PBEsol predicts that SrSn$_{2}$Se$_{3}$ (P$\bar{3}$m1, No. 164) has a formation energy of -0.9 eV/atom.
HISS gives LuScSe$_{2}$ (R3m, No. 160) a density of states within about 0.2 eV of the Fermi level of 0.211 states/eV per atom and a mean Fermi velocity of 3.322 10⁵ m/s.